First-principles data

Compound	Space group	Case	Method	Remark	Result	experimental value
hexagonal Mg3Ir2RhGa3	P-62m	(10-10) facet, d_slab = 18.8 Å	PBEsol	-	E_surf 1.7 J m-2	-
cubic ordered Hf0.75Zr0.25C	Pm-3m	neutral zirconium-on-hafnium antisite, 64-atom supercell, elemental reference states	HSE06	doubtful: it includes the strain energy of another functional's geometry	ΔE_f 0.1 eV	-
tetragonal Ba4SrAu2O8	I4/mmm	-	HSE06	-	calculated largest energy gap near the Fermi level 2.796 eV; calculated HOMO-LUMO energy gap ΔE_HL 2.796 eV	-
rhombohedral SiBiTe3	R-3	-	PET-OMAD-S+D3(BJ) (machine-learned potential)	-	average volume per atom 30 Å3/atom	-
trigonal In2Au2Sn	P-3m1	(10-10) facet, d_slab = 11.9 Å	vdW-DF3-opt2	-	D(E) averaged from about 0.2 eV below to about 0.2 eV above E_F 0.481 states/eV per atom	-
tetragonal Fe4Pd4Ni5	I4/m	-	PBEsol	-	average volume per atom 12 Å3/atom	-
trigonal CaPb2Te3	P-3m1	(10-10) facet, d_slab = 11.8 Å	SOGGA	-	E_vac − E_VBM 4.7 eV	-
hexagonal Zr3InN2	P63/mmc	neutral nitrogen vacancy, 36-atom supercell, elemental reference states	SG4	doubtful: it includes the strain energy of another functional's geometry	ΔE_f 3.6 eV	-
Sr2Cu3Al6	P-62m	-	HSE06	-	calculated electronic band gap 0.0 eV	-
orthorhombic Sc2NiAs	Amm2	-	HSE06	-	calculated electronic band gap 0.0 eV	-
orthorhombic Co3Si	Cmcm	(010) facet, d_slab = 3.7 Å	HSE06	-	calculated electronic band gap 0.0 eV	bulk Co3Si (phase not stated): band gap = 0 eV (metallic, no gap)
hexagonal MgGd3AlS7	P63	neutral native aluminum interstitial, calculated in a cell of 24 atoms	PBEsol	-	total spin moment m_s of the cell 41 Bohr magnetons; maximum local spin moment 6.839 Bohr magnetons	-
orthorhombic CaPd2Sb	Pnma	zirconium substituting for calcium, 1 out of 8	r2SCAN	-	D(E) averaged from about 0.4 eV below to about 0.4 eV above E_F 0.321 states/eV per atom	-
Hf2Sb	I4/mmm	(001) surface, 18.9 Å film	HSEsol	-	calculated electronic band gap 0.0 eV	-
trigonal Ca2PdAu3In2	P3m1	barium substituting for calcium (14-fold site), 1 out of 8	MS-B86bl	-	D(E) averaged from about 0.4 eV below to about 0.4 eV above E_F 0.419 states/eV per atom	-
La5As4Bi	I4/mmm	-	HSE06	-	calculated electronic band gap 0.0 eV	-
BaSrUCoO6	F-43m	-	MACE-MPA-0 (machine-learned potential)	-	average volume per atom 15 Å3/atom	-
orthorhombic SrMgGe3	Cmcm	(001) facet, d_slab = 6.1 Å	PBEsol	-	mean NN distance 2.775 Å; height difference between the highest and lowest nuclei in the film 4.543 Å; separation of the closest pair of atoms 2.496 Å	-
cubic PtIn2	Fm-3m	-	OFR2	-	D(E) averaged from about 0.4 eV below to about 0.4 eV above E_F 0.383 states/eV per atom	-
trigonal ordered In0.75Al0.25As	P3m1	(11-20) facet, d_slab = 10.5 Å	HISS	-	E_vac − E_VBM 5.7 eV	-
Hf6C5	R-3m	-	PBEsol	-	D(E) averaged from about 0.4 eV below to about 0.4 eV above E_F 0.397 states/eV per atom	-
tetragonal Al2TeSe4	I4/m	-	r2SCAN	-	m_e* 0.72 mₑ	-
tetragonal TaRh4Al5	P4/mmm	(110) facet, d_slab = 6.2 Å	optB88-vdW	-	D(E) averaged from about 0.2 eV below to about 0.2 eV above E_F 0.662 states/eV per atom	-
cubic HfZrMoZn	F-43m	(110) facet, d_slab = 9.3 Å	HSEsol+SOC	-	D(E) averaged from about 0.2 eV below to about 0.2 eV above E_F 0.658 states/eV per atom	-
orthorhombic ordered Sn0.75Ge0.25O2	C222	-	r2SCAN	-	lattice parameter a 5.549 Å; b lattice parameter 9.908 Å; c 5.562 Å	-
Y3N2	R-3m	(11-20) surface, 3.5 Å film	GAM	doubtful: it includes the strain energy of another functional's geometry	E_surf 0.9 J m-2	-
orthorhombic HfNbN2	Pbcm	(010) facet, d_slab = 10.5 Å	HISS+SOC	-	D(E) averaged from about 0.2 eV below to about 0.2 eV above E_F 0.207 states/eV per atom	-
rhombohedral Ba3Mg2Al7	R-3m	mercury substituting for aluminum (6-fold site), 1 out of 28	PET-MAD-S 1.6 (machine-learned potential)	-	energy of substitution -0.2 eV	-
monoclinic ordered Pb2CdS1.5Se1.5	C2/m	-	HSE06	-	calculated largest energy gap near the Fermi level 0.889 eV; calculated HOMO-LUMO energy gap ΔE_HL 0.889 eV	-
perovskite RbUO3	-	potassium substituting for rubidium, 1 out of 8	PBEsol	-	total spin moment m_s of the cell 8 Bohr magnetons; maximum local spin moment 0.849 Bohr magnetons	-
Mg2NF	I41/amd	(001) surface, 7.5 Å film	HSE06	-	absorbed-to-incident intensity ratio I_abs/I_0 at 589 nm (free-standing film) 0.000 %; absorbed-to-incident intensity ratio I_abs/I_0 at 193 nm (free-standing film) 6.258 %	-
ZrSeTe	-	bismuth substituting for selenium in a sheet, 1 out of 12	PBEsol	doubtful: the k-points may have missed a band edge, or a crossing of bands	work function φ 5.1 eV	-